Task: estimate the PBEsol on HSE06 geometries result for the complex formed by zinc incorporated on the gallium sublattice and the hydrogen interstitial in cubic gallium phosphide (-1 charge state, S = 1/2, symmetry close to Cs) (remark: this charge is never the stable one).
Answer: combined contribution of all gallium atoms to the net spin magnetisation 0.41 electrons, combined contribution of all hydrogen atoms to the net spin magnetisation 0.18 electrons, combined contribution of all phosphorus atoms to the net spin magnetisation 0.38 electrons and combined contribution of all zinc atoms to the net spin magnetisation 0.03 electrons